Au2AgPSe4 (I222), 1.5 GPa / HISS / theoretical minimum vertical band gap: 1.913 eV
ordered Mg0.25Zn0.75S0.75Se0.25 (P3m1), lattice parameters set to CdZn3S3Se values / r2SCAN / theoretical minimum vertical band gap: 2.113 eV